Simulation summary

## Mg2Ga (Cmcm)
r2SCAN results
real permittivity ε′ at 633 nm: -36
imaginary part of the dielectric function at 633 nm: 32

## TaNb2Rh3 (P4/mmm)
r2SCAN results
absorptive part of the interband relative permittivity at 3 eV: 19
absorptive part of the interband relative permittivity at 5 eV: 14